r2SCAN meta-GGA predicts that a Fᵢ center in Au (space group Fm3̄m) (most favorable site, F 4-fold coordinated to Au, μ_F referenced to HF consumed and H₂ formed) (remark: not checked against measurements) has a solution energy (without zero-point energy) of 2.62 eV and a solution energy (with zero-point energy) of 2.56 eV.
PBEsol on r2SCAN geometries predicts that a Ru_Mo center in Mo₃Al (space group Pm3̄n) (rich limits from the elemental reference phases or the onset of spontaneous vacancy formation, neglecting secondary compound phases) (remark: not checked against measurements) has a solution energy (Mo-rich, Ru from bulk Ru) of 0.19 eV and a solution energy (Al-rich, Ru from bulk Ru) of -0.13 eV.
PBEsol on rescaled r2SCAN geometries gives a Sᵢ center in NbAl₃ (space group I4/mmm) (lowest-energy site, S coordinated by 3 Al and 2 Nb, relative to gas-phase S₂) (remark: not checked against measurements) a solution energy (without zero-point energy) of 2.64 eV and a solution energy (with zero-point energy from r2SCAN) of 2.70 eV.
optB86b-vdW on r2SCAN geometries predicts that a Mn_Mo center in MoSi₂ (space group I4/mmm) (remark: not checked against measurements; may not be converged with the cell's size) has a solution energy (against bulk Mn and bulk Mo) of 0.84 eV.
RPBE on r2SCAN geometries predicts that a Tiᵢ center in V₂N (space group P3̄1m) (remark: not checked against measurements; it pushes an atom of V off its site) has a solution energy (against bulk Ti) of 4.66 eV.
r2SCAN+rVV10 gives one Xe atom in amorphous SiO2 of ordinary density, built by bond switching (at one cell's lowest site, centred 2.8 Å from the nearest atom of the undisturbed glass, closest contact Xe to O 3.04 Å) (remark: not checked against measurements; the glass is a bond-switching model) a solution energy (from the free gas, negative if bound) of 0.04 eV and a zero-point correction to the solution energy of 0.01 eV.
r2SCAN+rVV10 on r2SCAN geometries predicts that interstitially incorporated In in amorphous Al₂O₃ (charge state q = +2, electron chemical potential at midgap, average over the cells' most stable sites) (remark: not checked against measurements; a learned potential made the glass) has a solution energy (against a free In atom) of -0.66 eV.
RPBE on r2SCAN geometries gives a Mn_N center in Nb₂N (space group P3̄1m) (most favorable crystallographically distinct site, rich conditions limited only by the pure elements or spontaneous vacancies, no other intermetallics or compounds included) (remark: not checked against measurements) a solution energy (Nb-rich, Mn from bulk Mn) of 3.23 eV and a solution energy (N-rich, Mn from bulk Mn) of 5.67 eV.
RPBE on r2SCAN geometries gives a Mg_Si center in Ti₅Si₃ (space group P6₃/mcm) (remark: not checked against measurements) a solution energy (against bulk Mg and bulk Si) of 3.40 eV.
r2SCAN meta-GGA predicts that the bound B–vacancy pair, with the vacancy on the C site, in Ta₂AlC (space group P6₃/mmc) (B uptake from B₂H₆ with H₂ evolution, at a site bordered by 6 Ta, counting the cost of creating the vacancy by moving one C to its elemental phase) (remark: not checked against measurements) has a solution energy (without zero-point energy) of 0.25 eV and a solution energy (with zero-point energy) of -0.06 eV.
r2SCAN on r2SCAN+rVV10 geometries gives one He atom in SnO₂ glass (deepest energy well in a single cell, centered 2.34 Å from the closest atom of the undisturbed matrix, with a closest contact of 2.39 Å between He and O) (remark: not checked against measurements; a learned potential made the glass) a solution energy (from the free gas, negative if bound) of 0.34 eV.
PBEsol on rescaled r2SCAN geometries predicts that the bound C–vacancy pair, with the vacancy on the Ir site, in IrO₂ (space group P4₂/mnm) (C uptake from CH₄ with H₂ evolution, at a site bordered by 3 O, counting the cost of creating the vacancy by moving one Ir to its elemental phase) (remark: not checked against measurements) has a solution energy (without zero-point energy) of 3.70 eV and a solution energy (with zero-point energy from r2SCAN) of 3.23 eV.